Simulation summary

crystal, space group, functional, result
C16H13Cl3N2O3S, P-1, r2SCAN+rVV10, volume 10.9 Å3/atom
Ag₂CuGaZn, Imm2, DFT-r2SCAN, worst-axis resistivity scaling figure of merit ρ0 × λ 12.0 ×10⁻¹⁶ Ω m²